Crystal & Method & Rh–H bond length in the adsorbate [Å] & Rh–F bond length in the adsorbate [Å] \\
\hline
Rh(C2H5)F adsorbed on the Al/Rh termination of RhAl(110) & rev-vdW-DF2 & 2.01 & 2.32 \\